bilayer model 2 of a-SiO₂ on top of a-InGaZnO₄, O atom (bonded to 1 Si at 1.60 Å and 1 In at 2.08 Å with an angle of 135°; 2.4 Å from the defect's centre; 0.7 Å into the amorphous SiO2 from the interface) at interstitial H (charge +1; 0.6 Å into the amorphous InGaZnO4 from the interface) in a stack
functional: HSE06 ΔSCF
remark: atoms' shifts narrowly missed their lab check; one small model of the interface; atoms move off their sites; includes this model's interface dipole
core-level O 1s binding-energy shift (relative to the mean line inside the amorphous InGaZnO4 without the defect): 1.32 eV

(Si2O)≡Si• + H near the interface of Hf₀.₅Zr₀.₅O₂/SiO₂ on Si(001), distance from interface 4 0.5 Å, within Si, underside (001) face adjoining SiO₂
functional: HSE06
remark: one site in one model; a lower structure may be missing; this method missed its lab check
binding energy (positive if bound) relative to interstitial H 6.5 Å into the Si (Fermi level at the VBM of Si): 1.95 eV
binding energy (positive if bound) relative to interstitial H 6.5 Å into the Si (Fermi level at mid-gap of Si): 2.76 eV
binding energy (positive if bound) relative to interstitial H 6.5 Å into the Si (Fermi level at the CBM of Si): 2.57 eV

one Br atom on free-standing graphene with a divacancy, where it lands
functional: r²SCAN+rVV10
distance from the sheet's mid-plane: 2.29 Å
Bader charge of Br: -0.20 e
magnetic moment in the PAW sphere of Br: 0.00 μB
shortest distance from the guest Br to the sheet's C: 2.12 Å
largest displacement of an atom of the sheet: 0.33 Å

(2×1)-reconstructed Si₀.₅Ge₀.₅(100) surface with each dimer atom capped by a single hydrogen atom, reaction Si-H* + Ti(NMe2)4 → Si-Ti(NMe2)3* + HNMe2 (ligand exchange on a hydrogen-ended surface), surface cell area 1.22 nm²
functional: RPBE//r²SCAN+rVV10
remark: not checked against measurements; a lower path may exist; one random arrangement of the alloy; the saddle covers only part of the step
activation barrier (from the adsorbed state): 0.69 eV
transition-state energy (relative to the separated reactants): 1.23 eV
reverse barrier (from the adsorbed products): -0.18 eV
overall barrier (largest rise from any state to a later one, desorption included): 1.41 eV

oxygen vacancy near the a-La₂O₃/a-SiO₂ interface, layer: amorphous La₂O₃, distance from interface 1: 6.1 Å, bonded atoms: 4 La
functional: TASK
remark: one site in one model; a metastable level in HSE06; includes a wider rearrangement of the stack; not converged with the cell's size; the same calculation in HSE06 missed its lab check
transition level above valence band of amorphous La2O3 (+1/-1): 3.76 eV

TiAlN₂ in I4₁/amd, no. 141, diffusion of interstitial iron, atomically ordered alloy
functional: r²SCAN
remark: not checked against measurements
migration barrier (along [100]): 0.92 eV
migration barrier (in all three dimensions): 1.11 eV
solution energy at the highest saddle (against bulk Fe): 8.32 eV

Pb-substituted 4H-SiC (P63mc, dopant concentration 7.6×10²⁰ cm⁻³, 1.56% of C positions), neutral dopant in a periodic supercell, hexagonal site with 4 Si neighbors, undoped r2SCAN lattice parameters, 3m site symmetry, without SOC
functional: r²SCAN
remark: the same calculation in HSE06 missed its lab check; another form is close in energy, and other methods may prefer it; other states lie between the host-like edges
calculated change in the band gap on doping (between the host-like band edges): 0.107 eV

inward diffusion of N at the Ni/Si-terminated NiSi(010) surface, axes b < a < c, the most weakly bound atom of an adsorbed layer of 10.4 N atoms/nm² (6 per cell), with the others left on the surface, from its most stable site up to 2.15 Å deep to that 2.15 to 4.3 Å deep
functional: r²SCAN+rVV10 on rescaled rev-vdW-DF2 geometries
remark: not checked against measurements; a host atom moved far off its site; metastable, as a structure with a displaced host atom lies lower; a whole plane shifted sideways, so it may depend on the slab's size; not the effective barrier, as the route passes a lower minimum that would trap the atom
energy of the saddle point relative to the starting site (without zero-point energy): 1.73 eV

freestanding anatase (I41/amd) TiO₂ (101) slab with 6 cation layers, 2x1 cell, bare film, Y-doped at 1 Ti sites with 1 interstitial H, cell area 39 Å², dopants in the central layers
functional: r²SCAN+rVV10
remark: not checked against measurements
mean effective coordination number of Y: 5.8
mean bond length of Y: 2.171 Å
mean Bader charge of Y: 2.25 e
shortest distance from Y to H: 2.75 Å
mean change in the bond vectors far from the dopants: 0.02 Å

reaction Al(N(CH3)2)3* → Al(N(CH3)2)2* + N(CH3)2* on Al-terminated RuAl(100) precovered with 2.5 (Cp) per nm², 1.61 nm² surface supercell
functional: harmonic transition-state theory on RPBE//rev-vdW-DF2
remark: any barrier to entering the layer is left out; may be too fast, as any rise to the separated fragments isn't counted
log10 of the reaction probability per collision from the gas (300 °C, if the layer doesn't block it): -29.0

I/Rh(100) with 0.9 I atoms nm⁻² adsorbed on the originally clean surface, reaction HI(g) → I(surface) + 1/2 H2(g), surface unit cell of 1.15 nm²
functional: rev-vdW-DF2//r²SCAN+rVV10
remark: r2SCAN+rVV10 missed its lab check
mean reaction energy (from zero up to this coverage): -2.70 eV

Ge dangling bond (backed by three O) with B in place of the Ge near the interface of GeO2 on Ge(001), d_int = 3.6 Å (in a-GeO₂, from interface #2)
functional: HISS
remark: one site in one model; shallow levels aren't counted
stable charge across the gap of Ge: 0.00 e

SiO2 on Si(110), added F atom (bonded to 1 Si at 1.59 Å; 2.0 Å into the amorphous SiO2 from the interface) at a Si dangling bond (backed by two O and one Si) with added F (charge 0; 1.7 Å into the amorphous SiO2 from the interface) in a stack
functional: HSE06
remark: one small model of the interface
intrinsic-atomic-orbital (IAO) charge of F (ground state): -0.54 e

TiSi in Pnma, Sn migration by the interstitial mechanism, axes b < c < a
functional: RPBE on r²SCAN geometries
remark: not checked against measurements
migration barrier (along [100]): 2.18 eV
migration barrier (in all three dimensions): 2.84 eV
solution energy at the highest saddle (against bulk Sn): 7.67 eV
energy of the true interstitial above the lowest form, where it takes a host atom's site: 2.36 eV
migration barrier as a true interstitial, never resting on a host atom's site: 0.59 eV

interstitial N₂ molecule in a-InZnO with In:Zn = 1:1, averaged over sites lining the voids
functional: HSE06
remark: a learned potential made the glass; not checked against measurements; a lower hop is often missed; one hop doesn't show how mobile it is
lowest single-hop barrier (charge 0, N2 moves to another place): 1.59 eV

reaction Hf(N(CH3)2)2CpN* → Hf(N(CH3)2)CpN* + N(CH3)2* on Hf/N-terminated HfN(100)
functional: optB88-vdW//rev-vdW-DF2
remark: this method puts whole depositions too far uphill
reaction energy (each species adsorbed separately): -0.18 eV